formula	space group	system	theory	remark	formation energy [eV]
CuIn4AlO8	F-43m	neutral In vacancy, 28-atom cell, from the pure elements	HSE06	doubtful: it includes the strain energy of another functional's geometry	2.96